1. amorphous oxide with a metal composition of In:Ga:Zn = 2:3:1, O atom (bonded to 1 In, 1 Ga and 1 Zn at 1.84 to 2.07 Å), defect-free, quenched sample 8: r2SCAN with semicore states (remark: such values missed their lab check; a learned potential made the glass) quadrupole coupling C_Q of ¹⁷O 5.66 MHz
2. amorphous Ga-Zn-O with Ga:Zn = 1:5, O atom (bonded to 3 Ga; 3.53 Å from the defect) at interstitial H (charge -1; as a hydroxyl; nearest metals Ga at 2.3 Å, Zn at 2.6 Å, Zn at 2.7 Å, Ga at 2.7 Å and Ga at 3.4 Å): LAK on r2SCAN geometries (remark: such values missed their lab check; a learned potential made the glass; metals trap two of the electrons, and in HSE06 such forms are almost never as stable as charge +1) quadrupole coupling C_Q of ¹⁷O 4.82 MHz
3. amorphous oxide with a metal composition of In:Ga:Zn = 1:3:6, O atom (neighbours Zn at 2.04 Å (which has 5 O), Zn at 2.07 Å (4 O), In at 2.08 Å (5 O), Zn at 2.15 Å (4 O); 2.41 Å from the defect) at an O vacancy (charge +2; the missing O was bonded to 1 In and 3 Zn; nearest metals Zn at 2.2 Å, Zn at 2.2 Å, Zn at 2.3 Å, In at 2.4 Å and Zn at 3.0 Å): DFT (r2SCAN) (remark: such values missed their lab check; a learned potential made the glass; includes a lasting rearrangement of the glass) quadrupole coupling C_Q of ¹⁷O -2.33 MHz, field-gradient asymmetry η 0.47
4. amorphous In-Zn-O with In:Zn = 5:1, O atom (bonded to 3 In and 1 Zn at 1.99 to 2.29 Å), defect-free, quenched sample 4: r2SCAN with semicore states (remark: such values missed their lab check; a learned potential made the glass; the sign means little, as η is near 1) quadrupole coupling C_Q of ¹⁷O 2.42 MHz
5. amorphous Ga-Zn-O with Ga:Zn = 2:1, O atom (bonded to 3 Ga at 1.87 to 1.91 Å), defect-free, quenched sample 6: r2SCAN with semicore states (remark: such values missed their lab check; a learned potential made the glass) quadrupole coupling C_Q of ¹⁷O 4.97 MHz
6. amorphous oxide with a metal composition of In:Ga:Zn = 1:3:2, O atom (bonded to 2 Ga and 1 Zn; 2.76 Å from the defect) at interstitial H (charge -1; as H on metal; nearest metals In at 1.9 Å, Ga at 1.9 Å, Zn at 2.0 Å, Ga at 3.1 Å and Ga at 3.3 Å): LAK on r2SCAN geometries (remark: such values missed their lab check; a learned potential made the glass; usually not the lowest form at this charge) quadrupole coupling C_Q of ¹⁷O 4.84 MHz
7. amorphous Ga-Zn-O with Ga:Zn = 1:1, O atom (bonded to 1 Ga and 2 Zn; 2.60 Å from the defect) at an O vacancy with one H 2.8 Å away (charge -1; as H on metal; the missing O was bonded to 2 Ga and 1 Zn; the metals nearest to the vacant site are Ga at 1.5 Å, Zn at 1.9 Å, Ga at 2.1 Å, Zn at 3.3 Å and Ga at 3.4 Å): HSE06 on r2SCAN geometries (remark: such values missed their lab check; a learned potential made the glass; metals trap two of the electrons) quadrupole coupling C_Q of ¹⁷O 6.04 MHz
8. am-Ga₂O₃, O atom (bonded to 3 Ga; 2.33 Å from the defect) at an O vacancy (charge +2; the missing O was bonded to 3 Ga; nearest metals Ga at 1.9 Å, Ga at 2.4 Å, Ga at 2.7 Å, Ga at 3.0 Å and Ga at 3.2 Å): DFT (r2SCAN) (remark: such values missed their lab check; a learned potential made the glass) quadrupole coupling C_Q of ¹⁷O 6.03 MHz, field-gradient asymmetry η 0.24
9. amorphous In-Zn oxide (In:Zn = 1:2), O atom (bonded to 3 In and 1 Zn; 2.64 Å from the defect) at interstitial H (charge -1; as H on metal; nearest metals Zn at 1.6 Å, In at 1.8 Å, Zn at 2.4 Å, Zn at 2.9 Å and Zn at 3.1 Å): LAK on r2SCAN geometries (remark: such values missed their lab check; a learned potential made the glass; usually not the lowest form at this charge) quadrupole coupling C_Q of ¹⁷O 1.81 MHz
10. amorphous oxide with a metal composition of In:Ga:Zn = 4:1:1, O atom (bonded to 4 In; 2.53 Å from the defect) at interstitial H (charge -1; as H on metal; nearest metals In at 1.8 Å, Zn at 2.0 Å, In at 2.6 Å, Ga at 3.0 Å and Ga at 3.2 Å): HSE06 on r2SCAN geometries (remark: such values missed their lab check; a learned potential made the glass; usually not the lowest form at this charge) quadrupole coupling C_Q of ¹⁷O 1.96 MHz
11. amorphous oxide with a metal composition of In:Ga:Zn = 10:1:1, O atom (bonded to 2 In and 1 Zn; 1.42 Å from the defect) at interstitial H (charge +1; as a hydroxyl; nearest metals In at 2.5 Å, In at 2.6 Å, In at 2.6 Å, In at 2.7 Å and In at 3.2 Å): DFT (r2SCAN) (remark: such values missed their lab check; a learned potential made the glass) quadrupole coupling C_Q of ¹⁷O 5.45 MHz, field-gradient asymmetry η 0.69
12. amorphous In-Ga-O with In:Ga = 1:1, O atom (bonded to 3 In; 3.03 Å from the defect) at an O vacancy holding two H (charge 0; as two H on metals; the missing O was bonded to 2 In and 2 Ga; nearest metals Ga at 2.2 Å, Ga at 2.2 Å, In at 2.3 Å, In at 2.8 Å and In at 3.4 Å): LAK on r2SCAN geometries (remark: such values missed their lab check; a learned potential made the glass) quadrupole coupling C_Q of ¹⁷O 4.43 MHz
13. amorphous oxide with a metal composition of In:Ga:Zn = 1:1:2, O atom (bonded to 1 Ga and 2 Zn; 2.93 Å from the defect) at an O vacancy (charge 0; the missing O was bonded to 1 Ga and 2 Zn; nearest metals Zn at 1.6 Å, Ga at 1.6 Å, Zn at 2.1 Å, Zn at 3.3 Å and Ga at 3.3 Å): LAK on r2SCAN geometries (remark: such values missed their lab check; a learned potential made the glass; includes a lasting rearrangement of the glass) quadrupole coupling C_Q of ¹⁷O 3.48 MHz
14. amorphous In-Zn oxide (In:Zn = 1:5), O atom (neighbours Zn at 2.00 Å (which has 5 O), Zn at 2.01 Å (4 O), Zn at 2.11 Å (5 O), Zn at 2.12 Å (4 O), In at 2.24 Å (6 O); 3.9 Å from the defect) at interstitial H (charge -1; as H on metal; nearest metals Zn at 1.6 Å, Zn at 1.7 Å, Zn at 2.9 Å, Zn at 3.2 Å and Zn at 3.2 Å): HSE06 on r2SCAN geometries (remark: such values missed their lab check; a learned potential made the glass; usually not the lowest form at this charge; includes a lasting rearrangement of the glass; the sign means little, as η is near 1) quadrupole coupling C_Q of ¹⁷O -2.30 MHz, field-gradient asymmetry η 0.90
15. amorphous oxide with a metal composition of In:Ga:Zn = 1:4:1, O atom (bonded to 1 In and 2 Ga; 2.72 Å from the defect) at an O vacancy holding two H (charge 0; as two H on metals; the missing O was bonded to 3 Ga and 1 Zn; nearest metals Ga at 1.7 Å, Ga at 2.0 Å, Ga at 2.4 Å, Zn at 2.7 Å and Ga at 3.5 Å): HSE06 on r2SCAN geometries (remark: such values missed their lab check; a learned potential made the glass) quadrupole coupling C_Q of ¹⁷O 5.87 MHz
16. low-density amorphous structure of InGaZnO₄ at 5.24 grams per cubic centimetre, O atom (bonded to 1 Ga and 2 Zn; 3.42 Å from the defect) at interstitial H (charge -1; as a hydroxyl; nearest metals Zn at 2.6 Å, In at 2.7 Å, Ga at 3.4 Å, Ga at 3.5 Å and Zn at 3.6 Å): LAK on r2SCAN geometries (remark: such values missed their lab check; a learned potential made the glass; metals trap two of the electrons, and in HSE06 such forms are almost never as stable as charge +1; includes a lasting rearrangement of the glass) quadrupole coupling C_Q of ¹⁷O 4.65 MHz
17. amorphous oxide with a metal composition of In:Ga:Zn = 3:2:1, O atom (bonded to 1 Ga and 2 Zn; 3.78 Å from the defect) at an O vacancy holding one H (charge -1; as H on metal; the missing O was bonded to 2 In and 1 Ga; nearest metals In at 1.9 Å, In at 2.1 Å, Ga at 2.4 Å, Ga at 3.3 Å and Ga at 3.4 Å): HSE06 on r2SCAN geometries (remark: such values missed their lab check; a learned potential made the glass; it may ionize in a larger cell; metals trap two of the electrons, and in HSE06 such forms are almost never as stable as charge +1) quadrupole coupling C_Q of ¹⁷O 5.31 MHz
18. amorphous In-Ga-Zn oxide (In:Ga:Zn = 5:1:6), O atom (bonded to 1 In, 1 Ga and 2 Zn; 2.51 Å from the defect) at an O vacancy holding one H (charge -1; as H on metal; the missing O was bonded to 2 In and 2 Zn; nearest metals Zn at 1.8 Å, In at 1.9 Å, In at 1.9 Å, Zn at 2.5 Å and Zn at 3.1 Å): DFT (r2SCAN) (remark: such values missed their lab check; a learned potential made the glass; the structure isn't a minimum in HSE06; metals trap two of the electrons, and in HSE06 such forms are almost never as stable as charge +1) quadrupole coupling C_Q of ¹⁷O -2.41 MHz, field-gradient asymmetry η 0.31
19. amorphous In-Ga-O with In:Ga = 2:1, O atom (bonded to 2 In and 1 Ga; 2.65 Å from the defect) at an O vacancy (charge +2; the missing O was bonded to 1 In and 2 Ga; nearest metals Ga at 2.1 Å, In at 2.2 Å, Ga at 2.6 Å, Ga at 2.8 Å and In at 3.6 Å): DFT (r2SCAN) (remark: such values missed their lab check; a learned potential made the glass; includes a lasting rearrangement of the glass; the sign means little, as η is near 1) quadrupole coupling C_Q of ¹⁷O -4.82 MHz, field-gradient asymmetry η 0.95
20. amorphous oxide with a metal composition of In:Ga:Zn = 2:1:3, O atom (bonded to 1 Ga and 3 Zn; 3.59 Å from the defect) at an O vacancy (charge +2; the missing O was bonded to 3 In and 1 Zn; nearest metals In at 2.1 Å, In at 2.4 Å, In at 2.7 Å, Zn at 2.8 Å and Zn at 3.4 Å): HSE06 on r2SCAN geometries (remark: such values missed their lab check; a learned potential made the glass; includes a lasting rearrangement of the glass) quadrupole coupling C_Q of ¹⁷O -2.76 MHz
21. amorphous oxide with a metal composition of In:Ga:Zn = 2:1:2, O atom (bonded to 3 In and 1 Ga at 2.01 to 2.23 Å), defect-free, quenched sample 6: r2SCAN with semicore states (remark: such values missed their lab check; a learned potential made the glass) quadrupole coupling C_Q of ¹⁷O 1.85 MHz
22. amorphous In-Ga-O with In:Ga = 1:2, O atom (bonded to 3 Ga; 2.78 Å from the defect) at an O vacancy (charge +2; the missing O was bonded to 3 Ga; nearest metals Ga at 2.0 Å, Ga at 2.1 Å, Ga at 2.2 Å, In at 3.2 Å and Ga at 3.7 Å): LAK on r2SCAN geometries (remark: such values missed their lab check; a learned potential made the glass; includes a lasting rearrangement of the glass) quadrupole coupling C_Q of ¹⁷O 6.41 MHz
23. amorphous In-Zn-O with In:Zn = 1:3, O atom (bonded to 2 In and 2 Zn; 2.82 Å from the defect) at an O vacancy with one H 3.4 Å away (charge -1; as H on metal; the missing O was bonded to 3 In and 1 Zn; the metals nearest to the vacant site are In at 1.7 Å, Zn at 2.0 Å, Zn at 2.2 Å, Zn at 2.7 Å and Zn at 3.0 Å): DFT (r2SCAN) (remark: such values missed their lab check; a learned potential made the glass; it may ionize in a larger cell; metals trap two of the electrons, and in HSE06 such forms are almost never as stable as charge +1) quadrupole coupling C_Q of ¹⁷O 1.90 MHz, field-gradient asymmetry η 0.86
24. amorphous Ga-Zn-O with Ga:Zn = 5:1, O atom (bonded to 2 Ga and 1 Zn; 2.80 Å from the defect) (the higher in coupling of 2 such) at interstitial H (charge -1; as H on metal; nearest metals Zn at 1.6 Å, Ga at 1.8 Å, Ga at 2.7 Å, Ga at 2.8 Å and Ga at 2.8 Å): LAK on r2SCAN geometries (remark: such values missed their lab check; a learned potential made the glass; usually not the lowest form at this charge) quadrupole coupling C_Q of ¹⁷O 4.91 MHz